Calculated properties

* amorphous Ga-Zn oxide (Ga:Zn = 2:1), Ga atom (neighbours O at 1.83, 1.86, 1.87 and 1.88 Å; nearest metal Zn at 3.02 Å; 4.62 Å from the defect) at an O vacancy (charge +1; the missing O was bonded to 2 Ga and 1 Zn; nearest metals Ga at 1.9 Å, Zn at 2.5 Å, Zn at 2.9 Å, Ga at 3.2 Å and Ga at 3.5 Å): LAK on r2SCAN geometries (remark: not checked against measurements; a learned potential made the glass; the isotropic part lacks core polarization; this form is never the stable one in HSE06) ⁶⁹Ga isotropic HFC constant 236 MHz, principal hyperfine parameter Aii(⁶⁹Ga), smallest by absolute value 228 MHz, ⁶⁹Ga hyperfine coupling Ayy (intermediate-magnitude principal value) 229 MHz, ⁶⁹Ga hyperfine tensor eigenvalue of greatest magnitude 251 MHz